Calculated properties

We ran PBEsol on HfSi₄C₅ [P3m1] (remark: doubtful: the cell is unstable against strain in DFT) and found that its stiffness matrix element C11 is 317.0 GPa, its stiffness matrix element C12 is 193.2 GPa, its stiffness matrix element C13 is 74.25 GPa, its stiffness matrix element C33 is 478.0 GPa and its stiffness matrix element C44 is -1234 GPa.
When Al₅GaNAs₅ [P3m1] is calculated with PBEsol (remark: doubtful: the cell is unstable against strain in DFT), the stiffness matrix element C11 is 53.80 GPa, the stiffness matrix element C12 is 129.3 GPa, the stiffness matrix element C13 is 44.66 GPa, the stiffness matrix element C33 is 162.8 GPa and the stiffness matrix element C44 is 31.83 GPa.
We ran MACE-MPA-0 (machine-learned potential) on Cd₃Ir₂Fe [P4/mmm] (remark: not the ground state) and found that its stiffness matrix element C11 is 119.9 GPa, its stiffness matrix element C12 is 133.2 GPa, its stiffness matrix element C13 is 135.7 GPa, its stiffness matrix element C33 is 167.0 GPa and its stiffness matrix element C44 is 92.59 GPa.
When IrMg₂Si₂ [P4/mbm] is calculated with HSE06 (remark: doubtful: the cell is unstable against strain in DFT), the stiffness matrix element C11 is 165.9 GPa, the stiffness matrix element C12 is 256.7 GPa, the stiffness matrix element C13 is 37.75 GPa, the stiffness matrix element C33 is 195.8 GPa and the stiffness matrix element C44 is 26.94 GPa.
We ran EAM (force field) on Al₂CuMo [P4/mmm] (remark: doubtful: it relaxed to a cell whose proportions differ from the given one's by over 8%) and found that its stiffness matrix element C11 is 93.58 GPa, its stiffness matrix element C12 is 96.76 GPa, its stiffness matrix element C13 is 66.99 GPa, its stiffness matrix element C33 is 98.22 GPa and its stiffness matrix element C44 is 40.46 GPa.
When Al₆AgTi [P4/mmm] is calculated with PBEsol (remark: doubtful: the cell is unstable against strain in DFT), the stiffness matrix element C11 is 158.2 GPa, the stiffness matrix element C12 is 78.04 GPa, the stiffness matrix element C13 is 72.68 GPa, the stiffness matrix element C33 is 145.7 GPa and the stiffness matrix element C44 is -35.25 GPa.
When HfSiCSn [P3m1] is calculated with PBEsol (remark: doubtful: the cell is unstable against strain in DFT), the stiffness matrix element C11 is 154.7 GPa, the stiffness matrix element C12 is 73.67 GPa, the stiffness matrix element C13 is 50.10 GPa, the stiffness matrix element C33 is 290.5 GPa and the stiffness matrix element C44 is -267.1 GPa.
When NaH3N3C3O3Cl [R3m] is calculated with MACE-MPA-0 (machine-learned potential), the stiffness matrix element C11 is 35.74 GPa, the stiffness matrix element C12 is 38.56 GPa, the stiffness matrix element C13 is 12.59 GPa, the stiffness matrix element C33 is 27.69 GPa and the stiffness matrix element C44 is 1.00 GPa.
We ran MACE-MPA-0 (machine-learned potential) on KIrS2 [R-3m] and found that its stiffness matrix element C11 is 112.3 GPa, its stiffness matrix element C12 is 35.95 GPa, its stiffness matrix element C13 is 29.01 GPa, its stiffness matrix element C33 is 132.1 GPa and its stiffness matrix element C44 is -12.11 GPa.
We ran PET-MAD-S 1.6 (machine-learned potential) on SrCa₂Br₆ [P-62m] (remark: doubtful: the cell is unstable against strain in DFT) and found that its stiffness matrix element C11 is 17.88 GPa, its stiffness matrix element C12 is 73.45 GPa, its stiffness matrix element C13 is 25.80 GPa, its stiffness matrix element C33 is 45.74 GPa and its stiffness matrix element C44 is 20.29 GPa.
We ran LDA on SnInP [F-43m] and found that its stiffness matrix element C11 is 44.20 GPa, its stiffness matrix element C12 is 56.24 GPa and its stiffness matrix element C44 is -28.46 GPa.
When Zn₂AuGe [P6₃/mmc] is calculated with PBEsol (remark: doubtful: the cell is unstable against strain in DFT), the stiffness matrix element C11 is 69.38 GPa, the stiffness matrix element C12 is 130.7 GPa, the stiffness matrix element C13 is 71.71 GPa, the stiffness matrix element C33 is 157.2 GPa and the stiffness matrix element C44 is 3.17 GPa.